When monoclinic NbS₄I (space group C2/c) is calculated with r²SCAN+rVV10, the first-neighbor distance r(S–S) is 2.08 Å, the shortest Nb–S bond length is 2.50 Å and the first-neighbor distance r(I–I) is 3.13 Å.